First-principles data

Formula, Space group, Case, Theory, Remark, Electron band mass [m₀]
red lead (Pb3O4), "Pbam, #55", "biaxial ε∥ = -1%, (001) plane", r2SCAN+rVV10, -, 0.55
O4ScY, "Cm, #8", "biaxial ε∥ = -1%, (001) plane", GGA-PBEsol, doubtful, 1.09